Simulation summary

- SrZnOTe (P6<sub>3</sub>mc): DFT-r2SCAN volume per atom 23.5 Å³ per atom